amorphous InGaZnO4 of low density (5.53 g/cm³), Zn atom (neighbours O at 1.97, 1.99 and 2.02 Å; H at 1.63 Å; nearest metal Zn at 2.77 Å; 1.63 Å from the defect) at interstitial H (charge -1; as H on metal; nearest metals Zn at 1.6 Å, Zn at 1.7 Å, In at 2.3 Å, Ga at 3.3 Å and Zn at 3.5 Å) by r2SCAN ΔSCF (remark: not checked against measurements; a learned potential made the glass; usually not the lowest form at this charge; without the cell's charged background, about 0.2 eV higher per unit of positive charge) -> Zn 2p core-level shift (CLS) from the mean Zn binding energy in the pristine film 0.09 eV